formula  symmetry  method  log moment slope with log volume  hydrostatic bulk modulus [GPa]
tetragonal HfO4V  I41md  r2SCAN+U  0.89  172
monoclinic Ba2Ca2Sr5  C2/m  r²SCAN  0.44  11.0